Simulation summary

rhombohedral zinc(II) fluoride (ZnF₂) (R3̄m), without spin polarization | r2SCAN+rVV10 | density: 5.05 g cm⁻³ | cohesive energy: 3.68 eV atom⁻¹; vs experiment: ZnF2 (P42/mnm): cohesive energy 244.8 kcal/mol, or 3.539 eV per atom (experimental atomization energy per formula unit); ZnF2 (phase not stated): density 4.95 g/cm³ (tetragonal)